Ruddlesden-Popper Sr5Ti4O13 with 2 Zr for Ti in 2 formula units, lowest arrangement found, stress-free, space group Cc, the ideal Ruddlesden-Popper cell's axes a ≤ b, single domain at 0 K and fixed strain by GGA-PBEsol (remark: the same calculation in r2SCAN+rVV10 missed its lab check; the cell is polar, so this may be a frozen ferroelectric's response) → lowest principal static k-value 35.6, intermediate principal value of the static permittivity tensor 85.3, largest principal static dielectric constant 111